{"formula": "ZrTi3O8", "sg": "P2/m", "xc": "PBE", "lattice constant a [Å]": 4.699, "lattice constant b [Å]": 3.056, "lattice constant c [Å]": 9.416, "density [g/cm³]": 4.456, "mean distance to the nearest neighbour [Å]": 1.991, "β of the conventional cell [°]": 90.19}